Simulation summary

Formula; Space group; System; Functional; Remark; Energy of substitution [eV]
SnFeLa2O6; R-3; zirconium substitutional on lanthanum (Zr_La), 1 in 6; HSE06 hybrid DFT; not the ground state; 1.50